DFT results

| Compound | Space group | System | Method | Remark | Result |
|---|---|---|---|---|---|
| reaction Co(Me-amd)* → Co(CH3NC(CH3)NCH2)* + H* on Co/Si-terminated CoSi(100) | - | Me-amd: N,N'-dimethylacetamidinate | rev-vdW-DF2 | this method puts whole depositions too far uphill | ΔrE for separately adsorbed species 0.53 eV |
| a-InGaZnO4 (low density, 5.24 g/cc) | - | In atom (with a share of the trapped electrons; neighbours O at 2.13, 2.22 and 2.32 Å; nearest metal Zn at 2.65 Å; 1.7 Å from the defect) at an O vacancy (charge 0; the missing O was bonded to 1 In and 2 Zn; nearest metals In at 1.7 Å, Zn at 1.7 Å, Zn at 2.9 Å, Ga at 3.1 Å and Ga at 3.3 Å) | LAK on r2SCAN geometries | such values missed their lab check, which had only other elements; a learned potential made the glass; the sign means little, as η is near 1 | ¹¹⁵In nuclear quadrupole coupling constant (C_Q) -431 MHz; asymmetry ηQ of the quadrupole coupling tensor 0.93 |
| A15 Mo3Al | Pm-3n | - | RPBE | not checked against measurements | dimensionless electron–phonon coupling λel-ph 0.326; transport electron-phonon coupling constant λtr 0.335; Allen-Dynes logarithmic average phonon frequency 23.4 meV |
| gas-phase dissociative electron attachment e⁻ + MoCpCl → MoCp⁻ + Cl | - | - | PBE0-D3(BJ)//ωB97X-D3(BJ) | not checked against measurements | 0 K thermochemical threshold energy 4.31 eV |
| (0001) surface of β-Si3N4 with 6.0 OH and 6.0 NH groups per square nanometre | - | reaction O-H* + HfI4 → O-HfI3* + HI, 1.50 nm² cell | rev-vdW-DF2//r2SCAN+rVV10 | r2SCAN+rVV10 missed its lab check on barriers; a lower path may exist; the slab has a lower form | ETS − E(separated reactants) 0.24 eV |
| Li2Pt | P6/mmm | r2SCAN structure | LAK + Boltzmann transport with a constant mean free path | not checked against measurements; the lattice has imaginary phonons at 295 K in one or more functionals | transverse Lorentz-force magnetoresistance Δρ/ρ (mean over three axes, B × MFP = 100 T nm) 0.34 %; transverse Lorentz-force magnetoresistance Δρ/ρ (mean over three axes, B × MFP = 1000 T nm) 18 %; orbital magnetoresistance with field parallel to current (average of three axes, B times mean free path = 100 T nm) 0.15 %; orbital magnetoresistance with field parallel to current (average of three axes, B times mean free path = 1000 T nm) 7.6 % |
| zincblende CdS | F-43m | Zr dopant on a Cd site | r2SCAN with HSE06 band edges + a polaron self-interaction correction | - | zero-phonon energy for hole capture at a centre of charge +1 1.76 eV; Franck-Condon shift dFC for capture of a hole by a center of charge +1 0.33 eV; average phonon energy ⟨ħω⟩ for hole trapping at a defect of charge +1 35 meV; lower limit of the Huang-Rhys parameter for hole capture at q = +1 9.4; classical barrier ΔEb for non-radiative hole capture in the +1 charge state 1.53 eV; PL FWHM (300 K, hole capture, initial charge +1) 0.33 eV |
| gas-phase reaction [ZnMeI]2 → 2 ZnMeI | - | - | a collision-limit estimate on CCSD(T)//PBE0-D3(BJ) | not checked against measurements | log10(k∞,max/s⁻¹) at 200 °C 10.1; log10(k∞,max/s⁻¹) at 300 °C 11.2; log10(k∞,max/s⁻¹) at 400 °C 12.0 |
| LaRhZn | Pnma | r2SCAN structure, axes b < a < c | DFT-HSE06 | - | average Fermi velocity 4.56 ×10⁵ m/s |
| MoP | P-6m2 | free-standing [0001] nanowire (d = 1.56 nm), 42 atoms per repeat, as Mo21P21 | RPBE on rescaled r2SCAN geometries | functionals differ widely on its moments; its moments gain little, and may vanish with more k-points | Fermi-level DOS per atom 0.718 states/(eV atom) |
| gas-phase reaction BMeF2 → BF2 + Me | - | - | ωB97M(2)//PBE0-D3(BJ) | not checked against measurements | reaction enthalpy for bond cleavage at 298 K 462.7 kJ/mol |
| SiH3CH2CHCH2(ads) → SiH2CH2CHCH2(ads) + H(ads) on Si-terminated IrSi(011) (axes b < a < c) | - | - | rev-vdW-DF2 | this method missed its lab check; a pose with a barely broken bond is lower; it probably has a faster way to split | activation energy from the adsorbed reactant 0.26 eV |
| LaCl3(10-10) | - | reaction La* + 3 Cl* + 2 PMe3(g) → La vacancy + LaCl3(PMe3)2(g) at a top La atom (originally bonded to 8 Cl), 1.96 nm² cell | ωB97M-V//r2SCAN+rVV10 | not checked against measurements | overall reaction energy, normalized per atom removed 3.21 eV |
| an O vacancy in amorphous In-Ga-Zn oxide (In:Ga:Zn = 1:3:2) | - | 168-atom sample no. 2 | DD-PBE0 + transition-state theory with r2SCAN prefactors | a learned potential made the glass; not checked against measurements | log₁₀(D / cm² s⁻¹) in charge state +2 at 100 °C -28.4; log₁₀(D / cm² s⁻¹) in charge state +2 at 200 °C -22.5; log₁₀(D / cm² s⁻¹) in charge state +2 at 300 °C -18.6; log₁₀(D / cm² s⁻¹) in charge state +2 at 400 °C -16.0 |
| clean Ru(0001) surface versus an a-Ta2O5 surface with 4.7 OH groups per nm² | - | initial uptake of tricarbonyl(trimethylenemethane)ruthenium after the inhibitor bis(dimethylamino)dimethylsilane (100 Pa; a layer with a one-molecule gap in each cell wherever it stays), precursor at 10 Pa | transition-state theory on rev-vdW-DF2//r2SCAN+rVV10 (no better than guessing on published processes) | this method missed its lab check on sticking probabilities; first steps on ideal surfaces, not a film's selectivity; one patch of a glass that a learned potential made; the limits are for a further step that takes 1 s or no time; the slab has a lower form; this approach missed its lab check on selectivity; uptake on Ru(0001) may be too high | lower estimate of log10 of the relative uptake rate, Ru(0001) vs. Ta2O5, at T = 150 °C 13.0; upper bound of log_10(r_Ru(0001)/r_Ta2O5), r = uptake rate, at 150 °C 19.4 |
| p(2×2) asymmetric-dimer reconstruction of clean Ge(100) | - | F atom (bonded to Ge of the surface) of reacted NF3 (split into F2N (on Ge) and F (on Ge)), coverage 0.78 per nm² | r2SCAN ΔSCF on r2SCAN+rVV10 geometries | other products may be lower | BE(F 1s) relative to E_vac of the surface prior to adsorption (single-line experimental calibration) 688.90 eV |
| the reaction Al(dmap)* → Al* + dmap* on Al-terminated θ-CuAl2(001) | - | dmap: 1-dimethylamino-2-propoxide | optB88-vdW//rev-vdW-DF2 | the same calculation in rev-vdW-DF2 missed its lab check; DFT didn't follow the whole path | activation energy from the adsorbed reactant 1.06 eV |
| amorphous In-Ga-Zn oxide (In:Ga:Zn = 1:2:1) | - | O atom (bonded to 1 In, 1 Ga and 2 Zn; 3.18 Å from the defect) at interstitial H (charge -1; as a hydroxyl; nearest metals Ga at 2.4 Å, Zn at 2.5 Å, Zn at 2.5 Å, In at 2.6 Å and Ga at 2.8 Å) | HSE06 on r2SCAN geometries | such values missed their lab check; a learned potential made the glass; metals trap two of the electrons, and in HSE06 such forms are almost never as stable as charge +1 | ¹⁷O quadrupole coupling constant (C_Q) -1.82 MHz |
| Pt | Fm-3m | sulfur replacing platinum at the intrinsic stacking fault on the (111) plane | RPBE on r2SCAN geometries | not checked against measurements; a lower structure may be missing; may be too low, as whole planes slid | segregation energy at the site closest to the fault plane (negative = bound) -0.707 eV |
| Pt(PF3)4 adsorbed on the bare (111) facet of Cu | - | coverage 1.14 per nm², reacted: split into PtP4F11 (on Cu) and F (on Cu), 1 P-F bond opened | vdW-DF2 | the same calculation in r2SCAN+rVV10 missed its lab check; other products may be lower | reactive adsorption energy relative to the gas-phase molecule (negative = exothermic) -0.06 eV |
| ZB Al0.67Sc0.33N containing 2.08% lanthanum (cation basis) | - | stress-free, one quasi-random Al31Sc16LaN48 cell | DFT-PBEsol | not checked against measurements | a lattice parameter 4.556 Å |
| CH3N(CH2)CH2CH2N(CH3)CH3 adsorbed on the Al/Co-terminated CoAl(110) surface | - | - | optB88-vdW//rev-vdW-DF2 | the same calculation in rev-vdW-DF2 missed its lab check | formation energy taking CH4(g), NH3(g) and H2(g) as reference states 4.71 eV |
| gaseous Nb(SiH3)Cl4⁻ | - | doublet, anion of: tetrachloro(silyl)niobium | ωB97X-D3(BJ) | - | distance between Nb and Si 2.577 Å; shortest Nb–Cl bond length (central atom to ligand) 2.321 Å; longest centre–ligand distance r_max(Nb–Cl) 2.403 Å; min ∠Cl-Nb-Cl 91 deg; largest Cl–Nb–Cl bond angle 174 deg; minimum bond angle θ(Cl–Nb–Si) 84 deg |
| free-standing (01-11) film of 6 cation layers cut from hexagonal (P-3m1) La2O3 | - | indexed on a 3.9 × 3.9 × 6.1 Å cell, 2×1 cell, with 1 H2O taken up on each face per 55 Å² cell | r2SCAN+rVV10 | not checked against measurements | energy relative to the bulk hexagonal (P-3m1) phase and free H2O at 0 K 122.3 meV per cation |